compound	symmetry	method	bulk modulus [GPa]
chalcopyrite LISe	I-42d	r²SCAN+rVV10	36
rhombohedral vanadium(III) sulphate	-	r²SCAN+U	54